formula	space group	system	method	theoretical G₀W₀ quasiparticle gap to which the spectrum is aligned [eV]	measured
CsGa4O(OH)3F8	Cm	gap: G0W0, wavelength: 589, thickness: 500	G₀W₀@r2SCAN	6.56	-
H2SiCO	No. 36	gap: G0W0, wavelength: 193, thickness: 500	G₀W₀@r2SCAN	7.57	-
MgZnO2	I41/amd	gap: G0W0, wavelength: 589, thickness: 500	G₀W₀@r2SCAN	4.45	Mg0.5Zn0.5O (alloy): band gap = 4.5 eV (film)